Calculated properties

formula  space group  case  method  N(E) within ~0.4 eV of E_F [states/eV per atom]
In1 N1 Zr2  P21/m  -  HISS  0.417
A15 Mo3Ir  -  Pb-for-Ir substitution, 6.25% Pb doping  HSE  0.870